DFT results

crystal  system  method  remark  result
an O vacancy with added F near the interface of Al-doped HfO2/SiO2 on Si(001)  0.5 Å into the amorphous SiO2 from interface 2, the first interface of SiO2 with HfO2  HISS  one site in one model; one charge is only metastable; includes a wider rearrangement of the stack; the same calculation in HSE06 missed its lab check  transition level above valence band of Si (+1/0) 2.35 eV
oxygen vacancy (V_O) in the vicinity of the SiO2/Si(001) interface  at a depth of 5.3 Å in amorphous SiO2 from interface 1  HSE06  one site in one model; a metastable level; this method missed its lab check  transition level above valence band of Si (+2/+1) 0.01 eV
Si vacancy–H complex near the Si4O5N2/Si(001) interface  1.0 Å from interface 1 on the Si side  TASK  one site in one model; the defect moves or rebonds away from this site; the same calculation in HSE06 missed its lab check  transition level above valence band of Si (0/-1) 0.82 eV
interstitial O near the interface of Si2N2O on Si(001)  2.6 Å into the amorphous Si2N2O from interface 2, bonded to 3 Si at charge 0, bonded to 3 Si at charge -2  TASK  one site in one model; one charge is only metastable; the same calculation in HSE06 missed its lab check  transition level above valence band of Si (0/-2) 1.55 eV
Si vacancy near the HfO2/Si(001) interface  4.6 Å into the Si from interface 2, the lower (001) face of Si against HfO2, at a site bonded to 4 Si  HISS  one site in one model; one charge is only metastable; the same calculation in HSE06 missed its lab check  transition level above valence band of Si (+2/+1) -0.04 eV